Computed values

| Formula | Case | Functional | Result |
|---|---|---|---|
| gaseous ScMe3⁻ | doublet, anion of: trimethylscandium | ωB97X-D3(BJ) | Sc–C distance (center to ligand) 2.245 Å; ∠C–Sc–C 110 ° |
| gaseous ScMe⁺ | doublet, cation of: methylscandium | ωB97X-D3(BJ) | distance between the scandium and carbon atoms 2.128 Å |